First-principles data

| formula | space group | system | method | result |
|---|---|---|---|---|
| Co3In7 | Im-3m | neutral In vacancy (4-fold site), 40-atom cell | r²SCAN | D(E) averaged from about 0.4 eV below to about 0.4 eV above EF 0.475 states/eV per atom; spin polarization near the Fermi level -45.82 %; cell spin magnetic moment 14.85 Bohr magnetons; maximum site-projected spin moment 1.614 Bohr magnetons |
| Ni2Si3 | P63/mmc | Pt_{Ni}, 1/12 substitution | r2SCAN+rVV10 | substitution energy -0.23 eV |
| Ba2Nb2O7 | Cmc21 | Sn_{Nb} (6-fold site), 1/8 substitution | HISS | calculated largest energy gap near the Fermi level 2.790 eV; calculated ε(lowest unoccupied) − ε(highest occupied) 2.790 eV; cell spin magnetic moment 1 Bohr magnetons; maximum site-projected spin moment 0.625 Bohr magnetons |
| CrRh5 | Cmmm | (010) facet, 22.4 Å slab | r²SCAN | average nearest-neighbour interatomic distance 2.640 angstrom; film thickness t from the outermost nuclear positions 20.69 angstrom; separation of the closest pair of atoms 2.589 angstrom |